First-principles data

According to DFT (PBEsol), YSc3InN5 (Imm2) has an electron effective mass of 0.29 m0.

At the SOGGA11 level, MgZrS2 (P6_3/mmc) (remark: doubtful: the gap is so narrow that the bands may be inverted) shows an electron effective mass of 0.50 m0.

According to HSE06+D3, C4H10N2O4 (P212121) (-1% biaxial strain in the (001) plane) has an electron effective mass of 3.01 m0.

At the r²SCAN+D3(BJ) level, SO2 (Aea2) shows an electron effective mass of 2.41 m0.

According to vdW-DF-cx, Pb3CdS2Se2 (R3m) (-2.25% biaxial (11-20) strain at constant perpendicular cell length) (remark: doubtful) has an electron effective mass of 0.15 m0.

According to DFT (PBEsol), ScHfNO2 (I2_12_12_1) (under biaxial strain of -1% in the (001) plane) has an electron effective mass of 0.56 m0.

At the r2SCAN meta-GGA level, SrIn2O4 (Ama2) (under biaxial strain of -0.75% in the (001) plane) shows an electron effective mass of 0.33 m0.

According to DFT-LDA, BiO2 (C2/c) has an electron effective mass of 0.65 m0.

According to mBJ, ordered CdS0.75Te0.125Se0.125 (Pm) has an electron effective mass of 0.22 m0.

According to r2SCAN meta-GGA, Cd5Mg2Te7 (R3m) has an electron effective mass of 0.12 m0.

According to HSE06+D3, H6SeSBr2 (R3m) (+1% biaxial (0001) strain at constant perpendicular cell length) has an electron effective mass of 0.34 m0.

At the rVV10 level, C6H2F4O2 (P2_1/c) (P = 0.5 GPa) shows an electron effective mass of 0.61 m0.

At the rev-vdW-DF2 level, ordered W0.75Mo0.25Se1.5Te0.5 (Pmm2) shows an electron effective mass of 0.65 m0.

According to r2SCAN meta-GGA, RbLiMoO4 (P31c) (under biaxial strain of +0.5% in the (0001) plane) (remark: doubtful) has an electron effective mass of 4.38 m0.

At the AM05 level, AuCd2AlTe4 (I-42m) shows an electron effective mass of 0.05 m0.

According to HSE06 hybrid DFT, InGa2Al3As6 (P3m1) has an electron effective mass of 0.17 m0.